DFT results

Q: What does DD-PBE0 on HSE06 geometries give for lutetium substituting for hafnium paired with titanium substituting for hafnium (LuHf–TiHf) in monoclinic HfO<sub>2</sub> (P2<sub>1</sub>/c) (charge 0, spin 1/2, about C1 symmetry, nucleus: Hf with 7 O at 2.04 to 2.27 Å, 2.27 Å from the atom with the most spin)?
A: The N↑ − N↓ in the atom's Voronoi cell is -0.010 electrons.